Computed values

GGA-PBEsol run on tetragonal Co1 Fe2 Pt1(100) surface [I-4m2, #119], slab thickness = 7.2 Å finished: density of states within about 0.2 eV of the Fermi level = 1.059 states/eV per atom, spin polarisation near the Fermi level = -58.36 %, largest spin moment on one atom = 2.999 μB